compound  symmetry  theory  remark  energy of formation [eV/atom]
Sc5In3  Cmmm  TM  doubtful: it includes the strain energy of another functional's geometry  -0.39
rhombohedral Cd₂Hg₃Te₅ (cadmium mercury telluride)  No. 160  DFT-PBEsol  -  -0.23
Hf3ZrN2Te2  P3m1  MS-B86bl  -  -1.03
orthorhombic Zr₂I₅Br  No. 38  rVV10  -  -1.37
orthorhombic Sr₄TiGeO₈  No. 65  DFT-r2SCAN  -  -3.06
monoclinic RuAsP  No. 10  DFT-HSE06  -  -0.68
orthorhombic Nb₄Mn₃Fe intermetallic  No. 47  TM  doubtful: it includes the strain energy of another functional's geometry  -0.13
tetragonal USbTe  No. 129  DFT-HSE06  doubtful: it includes the strain energy of another functional's geometry  -1.11
trigonal Mg₃Al₃Si₂TaO₁₄  No. 150  SCAN  doubtful: it includes the strain energy of another functional's geometry  -3.13
orthorhombic Cd₂ZnS₂Se  No. 36  DFT (LDA)  doubtful: it includes the strain energy of another functional's geometry  -0.65
trigonal Al₃B₅N₅As₃  No. 156  TPSS  doubtful: it includes the strain energy of another functional's geometry  -0.28
FeZnSn2O6  R3  AM05  doubtful: it includes the strain energy of another functional's geometry  -1.44
monoclinic NiCu₆ intermetallic  No. 12  DFT-PBEsol  -  0.00
rhombohedral Pb₄SnSe₃Te₂  No. 166  mBEEF  doubtful: it includes the strain energy of another functional's geometry  -0.43
monoclinic TaHf₂S₃Se₃  No. 8  r2SCAN+rVV10  -  -1.47
trigonal SrMnWO₆ (strontium manganese tungsten oxide)  No. 149  DFT-r2SCAN  -  -2.55